Calculated properties

Q: What does LDA give for a rutile-type TiO2–GeO2 superlattice with (110) interfaces (2 and 2 cation planes in turn, stress-free, space group Pmma, the ideal rutile cell's axes a ≤ b, single domain at 0 K and fixed strain) (remark: the same calculation in r2SCAN+rVV10 missed its lab check; the soft mode is very sensitive to the pseudopotentials; undoped rutile TiO2 comes out much too soft)?
A: The lowest principal value of the static dielectric constant κ is 26.5, the middle eigenvalue of ε_static is 46.4 and the largest eigenvalue of the static dielectric tensor is 137.

Task: estimate the PBEsol result for rutile-structured TiO2 ((110) film at -1% biaxial strain, space group Imma, the ideal rutile cell's axes a ≤ b, single domain at 0 K and fixed strain) (remark: the same calculation in r2SCAN+rVV10 missed its lab check; undoped rutile TiO2 comes out much too soft).
Answer: lowest principal value of the static dielectric constant κ 111, middle eigenvalue of ε_static 171 and largest eigenvalue of the static dielectric tensor 280

Task: estimate the PBEsol result for CaTiO3 perovskite (epitaxial (110) film at 0% misfit strain, P-1 symmetry, a_pc ≤ b_pc, single-domain state at 0 K, strain held fixed) (remark: the same calculation in r2SCAN+rVV10 missed its lab check; a very soft mode makes the permittivity uncertain normal to the film; functionals disagree over twofold along one direction; r2SCAN+rVV10 overestimates undoped CaTiO3's permittivity).
Answer: lowest principal value of the static dielectric constant κ 439, middle eigenvalue of ε_static 670 and largest eigenvalue of the static dielectric tensor 2800

Q: What does PBEsol give for rutile-structured TiO2 with 2 aluminum substituted for titanium and 1 missing oxygen atom per 8 formula units (film orientation: (001), biaxial strain: 0%, space group: Cm, configuration: lowest in energy found, axes: ideal rutile with a ≤ b, conditions: single domain, 0 K, fixed strain) (remark: the same calculation in r2SCAN+rVV10 missed its lab check; undoped rutile TiO2 comes out much too soft)?
A: The lowest principal value of the static dielectric constant κ is 28.2, the middle eigenvalue of ε_static is 29.4 and the largest eigenvalue of the static dielectric tensor is 78.4.

Task: estimate the LDA result for (Sc, Nb) co-doped CaTiO3 perovskite (1 Sc and 1 Nb on Ti sites per 8 f.u.) (lowest-energy config. found, stress = 0, SG P1, pseudocubic a ≤ b ≤ c, single domain, 0 K, const. strain) (remark: the same calculation in r2SCAN+rVV10 missed its lab check; the cell is polar, so this may be a frozen ferroelectric's response; r2SCAN+rVV10 overestimates undoped CaTiO3's permittivity).
Answer: lowest principal value of the static dielectric constant κ 139, middle eigenvalue of ε_static 177 and largest eigenvalue of the static dielectric tensor 247

Task: estimate the LDA result for oxygen-deficient Al-doped rutile TiO2 (4 Ti-site Al and 2 O vacancies in 12 f.u.) (lowest arrangement found, stress-free, space group Pmma, the ideal rutile cell's axes a ≤ b, single domain at 0 K and fixed strain) (remark: the same calculation in r2SCAN+rVV10 missed its lab check; undoped rutile TiO2 comes out much too soft).
Answer: lowest principal value of the static dielectric constant κ 19.1, middle eigenvalue of ε_static 24.0 and largest eigenvalue of the static dielectric tensor 42.3

Q: What does r2SCAN+rVV10 with PBEsol's Born charges and ε∞ give for a (111) superlattice of perovskite SrTiO3 and SrZrO3 (3 and 1 cation planes in turn, stress-free, space group P-1, pseudocubic axes a ≤ b ≤ c, single domain at 0 K and fixed strain) (remark: this method missed its lab check; omits the quantum motion that keeps real SrTiO3 non-polar)?
A: The lowest principal value of the static dielectric constant κ is 135, the middle eigenvalue of ε_static is 248 and the largest eigenvalue of the static dielectric tensor is 390.

Q: What does PBEsol give for perovskite SrTiO3 with 3 Ba for Sr in 4 formula units (lowest arrangement found, (111) film clamped to the lattice of SrRuO3, space group Pm, pseudocubic axes a ≤ b ≤ c, single domain at 0 K and fixed strain) (remark: the same calculation in r2SCAN+rVV10 missed its lab check; functionals disagree over twofold along one direction; for one orientation of the dopants; the cell is polar, so this may be a frozen ferroelectric's response; omits the quantum motion that keeps real SrTiO3 non-polar)?
A: The lowest principal value of the static dielectric constant κ is 71.6, the middle eigenvalue of ε_static is 107 and the largest eigenvalue of the static dielectric tensor is 110.